formula	space group	system	method	remark	result
α-quartz SiO2	P3221	B on Si's site next to interstitial Li, charge 0, C1 but nearly C2 symmetry, local vibrational mode: the 4th highest of 4, in a phonon gap	r2SCAN	may lie within the host's longitudinal optical band	kinetic energy distribution (KED) fraction for the more weakly contributing of 2 O atoms located 1.44 Å from the defect B 0.02; angle of the mode eigenvector to the crystallographic c axis at the defect's boron atom 88 °
bare W(110)	-	Mo(CO)6 adsorbed on a full inhibitor layer of isopropanol (bound by iPrOH → C3H7O* + ½ H2; 4.0 per nm²), less one molecule per cell,, 1.48 nm² cell, gas at 10 Pa	transition-state theory on r2SCAN+rVV10	not checked against measurements; it binds more strongly between the inhibitors; with estimated vibrations	log₁₀ of the equilibrium fractional surface coverage of the undissociated molecule at 250 °C, reactions excluded -10.8
reaction ICN(g) → CI(g) + N(g)	-	parent molecule: cyanogen iodide	r2SCAN-D4//ωB97X-D3(BJ)	not checked against measurements	energy required to break the bond at T = 0 K 8.02 eV
a-InGaZnO (In:Ga:Zn = 1:3:6)	-	O atom (bonded to 1 Ga and 3 Zn at 1.92 to 2.05 Å), pristine structure from quench run 1	HSE06 on r2SCAN geometries	such values missed their lab check; a learned potential made the glass; the sign means little, as η is near 1	¹⁷O C_Q -1.70 MHz
amorphous phase of InGaZnO<sub>4</sub> (270 K/ps quench)	-	O atom (bonded to 1 In and 2 Ga; 3.26 Å from the defect) at an O vacancy (charge +2; the missing O was bonded to 3 In and 1 Ga; nearest metals In at 2.0 Å, In at 2.2 Å, Ga at 2.8 Å, In at 2.8 Å and In at 3.5 Å)	r2SCAN	not checked against measurements; a learned potential made the glass; the structure isn't a minimum in HSE06; includes a lasting rearrangement of the glass; without the cell's charged background, about 0.2 eV higher per unit of positive charge; with the core hole its sign may differ	initial-state oxygen 1s core-electron binding energy minus its mean value in the film without defects 0.04 eV; initial-state ΔBE(O 1s) vs. the same atom without the defect -0.23 eV
CH<sub>3</sub>NHCH<sub>2</sub>* → CH<sub>3</sub>NHCH* + H* on Mo(110)	-	-	RPBE//rev-vdW-DF2	not checked against measurements	Δ<sub>r</sub>E for separately adsorbed species -0.33 eV
W substituting for Co at the Σ11 (113)[1-10] symmetric tilt grain boundary in fluorite CoSi2	-	1.07 solute atoms per nm²	RPBE	not checked against measurements	segregation energy at the most favorable site relative to the corresponding bulk CoSi<sub>2</sub> site, negative if segregating -1.65 eV
a-InGaZnO (In:Ga:Zn = 3:1:1)	-	H on metal at interstitial H (charge -1)	HSE06 on r2SCAN geometries	such values missed their lab check, which had only other elements; a learned potential made the glass; most sites include a lasting rearrangement of the glass; most sites probably have a lower form	size of the quadrupole coupling C_Q of ²H (mean over the 4 sites where it's bonded to 1 In and 1 Zn) 0.051 MHz
AlN	P63mc	ordered alloy with Ga on 1 of 2 Al sites, wurtzite structure, neutral AlGaN2 cell of symmetry P3m1, Ga fills whole (0001) planes, in tension along [0001], other stresses relaxed	r2SCAN	-	d<sub>min</sub>(Ga–N) at peak stress (neighbor pairs of the unstrained lattice) 1.94 Å; d<sub>max</sub>(Ga–N) at peak stress over pairs that are neighbors at zero strain 2.31 Å; d<sub>min</sub>(Al–N) at peak stress (neighbor pairs of the unstrained lattice) 1.9 Å; d<sub>max</sub>(Al–N) at peak stress over pairs that are neighbors at zero strain 2.17 Å
C	Fd-3m	Sb on C's site, neutral, 1 unpaired electron, 1e20 defects/cm³	HSE06 (partly with r2SCAN force constants) + T-matrix and Boltzmann transport	the same calculation in r2SCAN missed its lab check; leaves out scattering by the defect's spin or reorientation; rough, as its electronic state depends on the k-points; the force constants are rough	κ<sub>lat</sub> at 300 K with the defects modeled as pure mass disorder 563 W/(m K); LTC at 300 K with the defect modelled solely by changes in interatomic force constants 725 W/(m K)
gaseous Mo(CO)5(PMe3)⁺	-	doublet, cation of: pentacarbonyl(trimethylphosphine)molybdenum	ωB97X-D3(BJ)	-	highest Hirshfeld spin density on any one CO ligand 0.10; Hirshfeld spin population on the PMe3 ligand 0.04
h-boron nitride	P6<sub>3</sub>/mmc	calcium dopant on a boron site (Ca<sub>B</sub>)	r2SCAN+rVV10	-	r<sub>min</sub>(Ca–N), charge state q = +1 2.27 Å; Ca dopant offset from the lattice site at q = +1 1.40 Å; r<sub>min</sub>(Ca–N), charge state q = 0 2.16 Å; Ca dopant offset from the lattice site at q = 0 1.21 Å; r<sub>min</sub>(Ca–N), charge state q = -1 2.16 Å; Ca dopant offset from the lattice site at q = -1 1.21 Å
La-on-Hf substitutional defect at a head-to-tail 90° domain wall parallel to (011) in polar o-phase (Pca21) Hf<sub>0.5</sub>Zr<sub>0.5</sub>O<sub>2</sub>	-	a twin that exchanges b and c, by the operation (a,c,b), cations ordered in planes that alternate along a, charge -1, defect at (0, 0, 0) of the non-polar parent's cell, one defect per 75 Å² of wall	r2SCAN on r2SCAN+rVV10 geometries	not checked against measurements; the periodic cell distorts the wall's potential step; uncorrected for its images' field, which can attract the wall	magnitude of the defect energy difference between the two domains 0.001 eV
[Cd(NH<sub>2</sub>OH)(H<sub>2</sub>O)<sub>5</sub>]2+ = [Cd(NH<sub>2</sub>OH)(OH)(H<sub>2</sub>O)<sub>4</sub>]+ + H+ (aqueous)	-	ligand, in any protonation state: hydroxylamine	PBE0-D3(BJ)/SMD//B3LYP-D4 with no outer waters and a literature proton hydration energy	the same calculation in ωB97M-V/SMD missed its lab check; the method's mean absolute error on like measurements is 4.1 log units	dissociation constant (pKa, 25 °C) 8.3
a-InGaZnO (In:Ga:Zn = 5:1:3)	-	Zn atom (bonded to 4 O at 1.92 to 2.17 Å), pristine structure from quench run 4	r2SCAN with semicore states	such values missed their lab check; a learned potential made the glass	C_Q(⁶⁷Zn) 22.0 MHz
the gas-phase dissociative electron attachment e⁻ + WSF2 → WF2⁻ + S	-	-	B2GP-PLYP-D3(BJ)//ωB97X-D3(BJ)	not checked against measurements; a ground state's spin is unsure	0 K thermochemical threshold energy 4.52 eV
gaseous Cu(NH2)2⁻	-	singlet, anion of: diamidocopper	ωB97X-D3(BJ)	-	net Hirshfeld charge on the Cu atom 0.08 e; sum of Hirshfeld atomic charges within each amido ligand -0.54 e
monoclinic (P21/c) Hf0.5Zr0.5O2 with Ge on 6.25% of the cation sites	-	clamped to the polar phase's (111) plane at 0% biaxial strain, in its own lowest orientation, one quasi-random Hf15Zr15Ge2O64 cell	HSE06 on r2SCAN+rVV10 geometries	not checked against measurements; the monoclinic phase is strongly distorted	computed VBM–CBM gap (counting any defect levels) 5.63 eV
polar o-Hf<sub>0.5</sub>Zr<sub>0.5</sub>O<sub>2</sub> with 6.25% of the cations replaced by Ti	-	(111)-oriented film at 0% biaxial strain, single Hf<sub>15</sub>Zr<sub>15</sub>Ti<sub>2</sub>O<sub>64</sub> special quasirandom structure	r2SCAN+rVV10	-	average Born effective charge of Ti 5.24 e; average Born effective charge of Hf 5.27 e; average Born effective charge of Zr 5.35 e; average Born effective charge of O -2.65 e
gaseous Rh(O2CH)3	-	name: tris(formato)rhodium	binary-encounter-Bethe (BEB) theory on Hartree-Fock orbitals with an ωB97M-V threshold	not checked against measurements; its ionization threshold is unsure; Hartree-Fock's electronic state may differ from DFT's	maximum of the total ionization cross section σ<sub>ion</sub>(E) for electron collisions 16.8 Å²; E(σ<sub>max</sub>) for electron-impact ionization 100 eV
reaction Mo(N(CH3)2)2* + H* → Mo(N(CH3)2)* + HN(CH3)2* on Mo/N-terminated β-Mo2N(001)	-	-	optB88-vdW//rev-vdW-DF2	the same calculation in rev-vdW-DF2 missed its lab check; the saddle is only one stage's, and another may be higher; DFT didn't follow the whole path	E<sub>TS</sub> − E<sub>IS</sub>, with the reactants adsorbed separately as the initial state 1.60 eV
free pair of neutral silicon and gallium atoms	-	head-on impact, CM-frame energies, lowest electronic state obtained	scalar-relativistic Hartree-Fock	not checked against measurements	r<sub>min</sub> at 1000 eV 0.4732 Å; r<sub>min</sub> at 3000 eV 0.3154 Å
(benzene)(1,3-cyclohexadiene)ruthenium adsorbed on bare RuAl(110)	-	coverage 1.00 per nm², intact	r2SCAN+rVV10	partly dissociated, with a bond stretched by over 18%; at best metastable, as a reacted form is lower in r2SCAN+rVV10	min. d(C–Ru), adsorbate C to surface Ru 2.22 Å; min. d(C–Al), adsorbate C to surface Al 2.31 Å; min. d(Ru–Al), adsorbate Ru to surface Al 2.36 Å; min. d(H–Ru), adsorbate H to surface Ru 1.82 Å; largest change in Ru–C bond distance upon adsorption 1.662 Å; largest change in C–H bond distance upon adsorption 0.102 Å
H-occupied O vacancy in amorphous In-Zn oxide with In:Zn = 1:3	-	q = +1, d(H–Zn) = 1.67 Å, d(H–In) = 2.02 Å, d<sub>min</sub>(H···O) = 2.77 Å	r2SCAN	a learned potential made the glass; this method's wavenumbers just missed their lab check	highest harmonic wavenumber of H 1458 1/cm; Bader charge of the hydrogen atom -0.47 e